With GGA-PBEsol, we obtain for Hf2IrRhMn2Ga2 (P-4m2) a net magnetic moment μ of 0.24 μB per atom.